First-principles data

When orthorhombic Ti$_{2}$Ni$_{7}$ (space group Fmmm) is calculated with HSE06 (remark: doubtful: it includes the strain energy of another functional's geometry), the E$_{f}$ is -0.20 eV/atom.